{"formula": "monoclinic barium lanthanum zirconium oxide Ba2LaZrO6", "sg": "C2/m, No. 12", "xc": "PET-MAD-S 1.6 (machine-learned potential)", "lowest q = 0 optical phonon frequency ν_opt (minus sign if imaginary) [1/cm]": 64.40}